Crystal & Symmetry & Functional & Remark & Effective mass of electrons [m₀] \\
\hline
Li$_2$RbPSe$_4$ & I-42m & TASK & - & 0.68 \\
Cs$_2$SrZn$_2$S$_4$ & C2/m & r2SCAN meta-GGA & - & 0.31 \\
HfZr$_3$Br$_8$ & R3m & rev-vdW-DF2 & - & 0.57 \\
Cd$_2$Zn$_5$Te$_7$ & R3m & DFT (PBEsol) & - & 0.07 \\
MgHg$_2$ZnTe$_4$ & P3m1 & r2SCAN meta-GGA & - & 0.05 \\
Sr$_4$PbTe$_4$Se & Cm & DFT (PBEsol) & doubtful & 0.20 \\
Bi$_2$TlO$_4$F & C2/m & TASK & - & 0.64 \\
KNaLiVS4 & I-4 & DFT-LDA & - & 1.28 \\